Task: estimate the transition-state theory on HSE06-D3(BJ)//r2SCAN+rVV10 with a ωB97M-V cluster correction result for the etch step (*Si)2(*SiCl)SiCl + H2O(g) + H2O(g) → (*Si)2(*SiCl)Si(OH) + HCl(g) + H2O(g) (H2O replacing Cl, with a second H2O as the proton's relay) on Si(100)-2×1 with the dangling bond of every dimer atom saturated by one Cl (1.18 nm² slab model) (remark: r2SCAN+rVV10 missed its lab check on barriers; the products lie above the transition state).
Answer: log10 k (k in s⁻¹, reaction from the adsorbed state, 25 °C) 8.2, log10 k (k in s⁻¹, reaction from the adsorbed state, 250 °C) 10.0 and log10 k (k in s⁻¹, reaction from the adsorbed state, 600 °C) 10.9

Q: What does transition-state theory on r2SCAN+rVV10 give for the reaction O-H* + O-HfCl3* → (O)2HfCl2* + HCl (later ligand exchange; following O-H* + HfCl4 → O-HfCl3* + HCl; the grafted Hf is bonded to one O and two OH of the surface) on hydroxylated hexagonal La2O3(0001) (10.0 OH nm⁻²) (lateral cell area of 1.20 nm²) (remark: this method missed its lab check on barriers; a lower path may exist; the products lie above the transition state; the saddle may be that of another motion)?
A: The log k (base 10, s⁻¹), 100 °C is -9.0, the log k (base 10, s⁻¹), 200 °C is -4.1, the log k (base 10, s⁻¹), 300 °C is -0.9 and the log k (base 10, s⁻¹), 400 °C is 1.3.

Task: estimate the transition-state theory on HSE06-D3(BJ)//r2SCAN+rVV10 result for the reaction Sn (second layer) + Si (top layer) → Sn (top layer) + Si (second layer) (direct exchange between the top two layers; the two bonded atoms swap places directly, with no adatom or vacancy to help) on 2×1-reconstructed clean Si(001) (lateral cell area of 2.36 nm²) (remark: not checked against measurements; a bare dimer is flat rather than buckled in some state; its electronic state is in doubt).
Answer: log k (base 10, s⁻¹), 400 °C 4.7, log k (base 10, s⁻¹), 600 °C 6.7, log k (base 10, s⁻¹), 800 °C 7.9 and log k (base 10, s⁻¹), 1000 °C 8.8

Q: What does transition-state theory on r2SCAN+rVV10 give for the reaction SiH2Cl2(g) → SiH2Cl* + Cl* (dissociative adsorption; SiH2Cl goes to the Si atom and Cl to the Ge atom) at neighbouring atoms of two dimers in one row (bare Si and bare Ge) on Si(001)-(2×1) with all other surface sites capped by H (lateral cell area of 2.36 nm²) (remark: this method missed its lab check on barriers)?
A: The log10 of the surface reaction rate constant in s⁻¹, starting from the adsorbed state, at 800 °C is 10.9 and the log10 of the surface reaction rate constant in s⁻¹, starting from the adsorbed state, at 1000 °C is 11.0.